First-principles data

| compound | symmetry | method | V/N [Å^3/atom] |
|---|---|---|---|
| La2CaTe3 | P-3m1, no. 164 | PBEsol | 32.1 |